Simulation summary

| crystal | space group | case | functional | remark | result | observed |
|---|---|---|---|---|---|---|
| Sn2S3Se | Cm | 2D form, 2-layer slab | PBE+D3(BJ) | - | cleavage energy 0.34 J/m2 | - |
| Rb2ClI | P4/mmm | S-on-Cl substitution, sublattice concentration 1/8 | HSE06@PBE | - | calculated widest gap near the Fermi level 2.893 eV; calculated gap between filled and empty levels 1.590 eV; net spin moment of the cell 1 μB; largest spin moment on one atom 0.392 μB | - |
| WRe | - | (010)-oriented film, t_film ≈ 9 Å, surface ∥ parent {110}_cubic, outermost Re → Mn | GGA-PBE | - | density of states within about 0.2 eV of the Fermi level 0.972 states/eV per atom; spin polarisation near the Fermi level 10.42 %; largest spin moment on one atom 2.963 μB | - |
| ScSbSe2Te | R3m | sheet, 1 layer | MACE-MPA-0+D3(BJ) (machine-learned potential) | - | cleavage energy 0.55 J/m2 | - |
| Ge2SiN4 | Cc | neutral native N interstitial, 28-atom simulation cell | HSE06@PBE | doubtful | calculated widest gap near the Fermi level 1.530 eV | - |
| D019 Mg3Sn | - | - | revPBE+D3(BJ) | - | energy of formation -0.17 eV/atom | - |
| SnSi5C6 | P3m1 | neutral native Si interstitial, 48-atom simulation cell | GGA-PBEsol | doubtful: the moment doesn't fit the electron count, so bands are partly filled on this k-mesh | calculated widest gap near the Fermi level 0.387 eV; calculated gap between filled and empty levels 0.000 eV | - |
| thallium bismuth ditelluride | R-3m | - | HSE03 | - | calculated smallest direct gap 0.694 eV | - |
| Cd3ZnTe3Se | Amm2 | - | AM05 | - | volume 31.1 Å³/atom | - |
| LiNbO3-type magnesium metasilicate | - | - | MACE-MPA-0 (machine-learned potential) | - | bulk modulus 216 GPa | MgSiO3 (orthorhombic perovskite, Pnma): bulk modulus = 245 GPa (Brillouin spectroscopy) |
| hexagonal PrH3O3 | - | - | GGA-PBE | - | largest spin moment on one atom 1.890 μB | - |
| vanadium aluminium carbide MAX phase(10-10) surface | - | thickness t = 10.0 Å | r²SCAN | - | surface energy 3.28 J/m2 | - |
| V2RuCoGe2 | Pmn2_1 | - | r²SCAN | - | energy of formation -0.21 eV/atom | - |
| Ni2GeNb | Pmmn | (100) surface, 4.0 Å film | PET-MAD-S 1.6 (machine-learned potential) | - | surface energy 2.09 J/m2 | - |
| CsRbO2 | Imm2 | - | PBE+D3(BJ) | - | mean electron mass 0.61 m_e | - |
| Ca4Sb2Se | P-6m2 | Sn-on-Sb substitution, 12.5% Sn-doped | GGA-PBEsol | - | lattice constant a 4.940 Å; lattice constant c 11.24 Å; mean distance from the doped site to its 3 nearest neighbours 3.079 Å; change in volume per atom -0.067 % | - |